Calculated properties

According to optB88-vdW//rev-vdW-DF2, the reaction Al(acac)Cl* → Al(acac)* + Cl* on Al-terminated RuAl(100) (acac: acetylacetonate) (remark: the same calculation in rev-vdW-DF2 missed its lab check; the saddle has no imaginary mode on a rigid slab) has a forward barrier E_a,fwd, referenced to the adsorbed reactant of 0.72 eV.

At the optB88-vdW//rev-vdW-DF2 level, H2_ads → 2 H_ads on Mo(110) ((CH3)3CN precoverage = 1.7 nm⁻²) (1.75 nm² cell) (remark: the same calculation in rev-vdW-DF2 missed its lab check on clean surfaces' barriers) shows a forward barrier E_a,fwd, referenced to the adsorbed reactant of 0.08 eV, a reverse barrier referenced to the products adsorbed separately of 1.19 eV and an E_TS relative to the gas-phase reactant of -0.26 eV.

At the rev-vdW-DF2 level, the elementary step SiHN(CH3)2* → SiN(CH3)2* + H* over the silicon-terminated (021) facet of C49-phase TiSi2 (axis convention a < c < b) (remark: this method missed its lab check) shows a forward barrier E_a,fwd, referenced to the adsorbed reactant of 0.39 eV.

According to RPBE//rev-vdW-DF2, scission of surface-bound CCHNC into surface-bound CHC and CN on Ni(111) has a forward barrier E_a,fwd, referenced to the adsorbed reactant of 1.25 eV.

At the rev-vdW-DF2 level, the reaction SiI2N(C(CH3)(NCH(CH3)2))(CH(CH3)2)* → SiIN(C(CH3)(NCH(CH3)2))(CH(CH3)2)* + I* on Si-terminated NiSi2(111) (remark: this method missed its lab check) shows a forward barrier E_a,fwd, referenced to the adsorbed reactant of 0.31 eV.

At the rev-vdW-DF2 level, the dissociation of adsorbed CH3CNHCH3 into adsorbed CH3CNHCH2 and H on Ru(10-15) (remark: this method missed its lab check) shows a forward barrier E_a,fwd, referenced to the adsorbed reactant of 0.61 eV.

At the r2SCAN+rVV10//rev-vdW-DF2 level, the dissociation of adsorbed CH3N(C)CH2 into adsorbed CH3N(C)CH and H on W(110) (remark: the same calculation in rev-vdW-DF2 missed its lab check) shows a forward barrier E_a,fwd, referenced to the adsorbed reactant of 0.37 eV.

According to rev-vdW-DF2, the reaction NH2N* → NH2* + N* on Cu(111) (remark: this method missed its lab check) has a forward barrier E_a,fwd, referenced to the adsorbed reactant of 1.28 eV.